Computed values

hexagonal LaIrZn (P-6m2), (11-20) slab, film thickness 8.6 Å by DFT-LDA -> work function 3.62 eV
tetragonal HfTaSi (I4/mmm), (001) slab, film thickness 14.5 Å by HSEsol -> work function 3.30 eV
B2 ScAg, (110) slab, film thickness 14.4 Å by r²SCAN+rVV10 -> work function 3.79 eV
tetragonal Ir3Rh2 (I4/mmm), (110) slab, film thickness 3.8 Å by HSE06 hybrid DFT -> work function 5.57 eV
Hf3Si (I4/mmm), (100) surface, 8.2 Å film by SCAN+rVV10 -> work function 4.02 eV
Ti4GeC2Bi (P-6m2), (11-20) surface, 4.7 Å film by GGA-PBEsol -> work function 3.83 eV
Zr2ZnAl, (100) slab, thickness ≈ 11 Å, indexed as {110} in the underlying tetragonal cell by AM05 -> work function 3.25 eV
AuAg4In (C2/m), (100) surface, 17.3 Å film by r2SCAN meta-GGA (remark: doubtful: the k-mesh, or the interpolation on it, may be too coarse) -> work function 4.11 eV
monoclinic V2Se3 (P21/m), (010) slab, film thickness 8.2 Å by GGA-PBEsol -> work function 4.86 eV
tetragonal Y5Cu4Al (P4/mmm), (101) slab, film thickness 10.1 Å by r2SCAN meta-GGA -> work function 3.48 eV
Ag7Cu2 (P-1), (100) surface, 14.4 Å film by HISS (remark: doubtful: a label or description may not fit the structure that was computed) -> work function 4.02 eV
tetragonal Ti5In2Sn (I4/mmm), (100) slab, film thickness 10.3 Å by GGA-PBEsol -> work function 4.20 eV
orthorhombic SnSeTe (Pnma), (010) slab, film thickness 4.0 Å by HSE06 hybrid DFT (remark: doubtful: this k-mesh is coarse for a metal) -> work function 5.40 eV
triclinic Au3Ge2 (P-1), (100) slab, film thickness 9.8 Å by GGA-PBEsol -> work function 4.65 eV
orthorhombic HfCoGe (Pnma), (001) slab, film thickness 7.1 Å by HSE06 hybrid DFT -> work function 3.87 eV
TiCoGa2, (001) slab, thickness t ≈ 9 Å (ordered-cell indices), Al substitution at the outermost Ga sites by GGA-PBEsol -> work function 4.04 eV
TaRu2In (Fm-3m), (110) surface, 4.5 Å film by WC -> work function 4.70 eV
Ni2Ga2Al, (11-20) film, about 8 Å thick (on the ordered crystal's own axes) by HISS -> work function 4.86 eV
monoclinic Ru3CoNi2 (Cm), (010) slab, film thickness 5.2 Å by GGA-PBEsol -> work function 4.70 eV
hexagonal ScAgGe (P-6m2), (11-20) slab, film thickness 4.3 Å by r2SCAN meta-GGA -> work function 4.17 eV
monoclinic MgSn5Te6 (C2/m), (010) slab, film thickness 6.6 Å by vdW-DF3-opt1 -> work function 4.65 eV
orthorhombic Sc2Se (Pnma), (100) slab, film thickness 14.4 Å by r²SCAN+D3(BJ)-ATM -> work function 3.47 eV
Hf2Au3Cu, (110) slab, ~7 Å thick, outermost Au replaced by Pd by BEEF-vdW -> work function 4.34 eV
monoclinic Pb4Cd2S3Se3 (C2/m), (010) slab, film thickness 6.2 Å by r2SCAN meta-GGA -> work function 4.37 eV